First-principles data

r2SCAN run on orthorhombic aluminium phosphide (110) surface in Iba2 finished: surface energy σ = 0.78 J m⁻²
r²SCAN+U run on rhombohedral KFe2SbO6 (0001) surface in R-3 (remark: may be polar) finished: surface energy σ = 0.85 J m⁻²
r2SCAN run on tetragonal Be2PoSe (112) surface in I-42d finished: surface energy σ = 0.56 J m⁻²
r2SCAN run on rhombohedral VB3 (0001) surface in R-3m finished: surface energy σ = 3.15 J m⁻²